Computed values

According to r2SCAN, KInSiS4 (I-4) has a net moment of 0.00 μB per atom.
According to r2SCAN+rVV10, SBr2 (Fdd2) has a net moment of 0.00 μB per atom.
At the r2SCAN level, NaMn4AsS3 (P4mm) shows a net moment of 0.00 μB per atom.
According to r2SCAN+rVV10, ordered HoOBr0.6Cl0.4 (C2/m) (remark: 4f moments left out) has a net moment of 0.00 μB per atom.